Relaxed structures from a DFT study of the gas-phase insertion Ni(tmeda)Cl2 + SiCl2 → Ni(SiCl3)(tmeda)Cl; tmeda: tetramethylethylenediamine

They can include metastable forms and fragments. Learned potentials proposed many of the starting structures.

A free molecule (6 C, 4 Cl, 16 H, 2 N, 1 Ni and 1 Si atoms, triplet), relaxed in ωB97X-D3(BJ):
30
pbc="F F F"
Ni 0.666 1.138 -0.161
C -1.932 1.323 -1.504
H -2.865 0.888 -1.907
H -2.154 1.979 -0.653
H -1.452 1.932 -2.281
N -1 0.259 -1.083
C -0.655 -0.572 -2.25
H 0.004 -1.395 -1.953
H -0.12 0.039 -2.989
H -1.569 -0.985 -2.713
C -1.592 -0.566 -0.008
H -2.216 0.089 0.616
H -2.256 -1.341 -0.431
C -0.503 -1.21 0.838
H 0.126 -1.859 0.212
H -0.954 -1.838 1.628
N 0.374 -0.178 1.425
C -0.293 0.545 2.526
H -0.559 -0.154 3.339
H -1.192 1.058 2.167
H 0.385 1.318 2.907
C 1.62 -0.775 1.936
H 2.108 -1.359 1.148
H 2.302 0.026 2.253
H 1.411 -1.435 2.798
Cl 0.184 3.188 0.472
Cl 2.612 -1.876 -1.461
Si 2.501 0.217 -1.275
Cl 4.302 0.686 -0.357
Cl 2.716 0.859 -3.239

A free molecule (6 C, 4 Cl, 16 H, 2 N, 1 Ni and 1 Si atoms, singlet), relaxed in ωB97X-D3(BJ):
30
pbc="F F F"
Ni 0.396 -0.941 -0.421
C -2.146 -0.336 0.776
H -2.744 0.179 1.55
H -2.4 0.075 -0.209
H -2.386 -1.404 0.78
N -0.702 -0.16 1.044
C -0.37 -0.721 2.373
H -0.874 -0.14 3.167
H -0.697 -1.764 2.43
H 0.717 -0.681 2.523
C -0.365 1.287 1.072
H 0.609 1.39 1.569
H -1.105 1.837 1.679
C -0.285 1.837 -0.335
H -1.266 1.771 -0.827
H 0.002 2.904 -0.324
N 0.672 1.028 -1.106
C 0.395 1.129 -2.548
H -0.617 0.753 -2.755
H 1.112 0.503 -3.093
H 0.475 2.177 -2.891
C 2.06 1.446 -0.842
H 2.224 2.486 -1.178
H 2.284 1.376 0.231
H 2.738 0.768 -1.374
Cl 1.831 -1.729 -1.797
Cl -1.451 -3.747 1.131
Si 0.191 -3.114 -0.047
Cl -0.079 -4.388 -1.64
Cl 1.784 -3.819 1.063

The reactants' complex (6 C, 4 Cl, 16 H, 2 N, 1 Ni and 1 Si atoms, triplet), relaxed in ωB97X-D3(BJ):
30
pbc="F F F"
Ni 1.448 1.526 0.613
C -1.468 1.206 -2.113
H -1.254 1.29 -3.183
H -1.173 2.126 -1.591
H -2.541 1.02 -1.959
N -0.699 0.057 -1.542
C -0.96 -1.146 -2.371
H -0.485 -1.015 -3.352
H -0.536 -2.034 -1.89
H -2.046 -1.27 -2.494
C -1.21 -0.148 -0.137
H -1.355 0.853 0.291
H -2.194 -0.632 -0.235
C -0.302 -0.969 0.773
H -0.929 -1.592 1.436
H 0.31 -1.663 0.182
N 0.612 -0.156 1.607
C -0.111 0.402 2.767
H 0.574 1.04 3.342
H -0.484 -0.411 3.417
H -0.945 1.029 2.43
C 1.705 -1.024 2.091
H 2.307 -1.365 1.239
H 1.291 -1.894 2.633
H 2.36 -0.447 2.753
Cl -0.228 3.027 0.662
Cl 3.574 1.499 1.159
Cl 2.11 -1.293 -1.742
Si 1.204 0.566 -1.456
Cl 1.424 1.418 -3.328
